With r²SCAN, we obtain for CoPV (Pnma, #62) a formation energy of -0.84 eV/atom.